Task: estimate the r²SCAN+rVV10 result for the reaction N-H* + SiH3(NiPr2) → N-SiH3* + HNiPr2 (first ligand exchange) on GaN(10-10) with NH2 and H coadsorbed on all surface Ga and N sites, respectively (one per site) (lateral cell size 0.99 nm²).
Answer: length of the new Si-N bond in the product 1.71 Å

Task: estimate the r²SCAN+rVV10 result for the reaction N-H* + SiH(NMe2)3 → N-SiH(NMe2)2* + HNMe2 (first ligand exchange) on (101)-oriented alpha-cristobalite SiO2 with a surface concentration of 4.9 NH2/nm2 (lateral cell size 1.63 nm²) (remark: the surface is metastable, as it has a lower form).
Answer: length of the new Si-N bond in the product 1.72 Å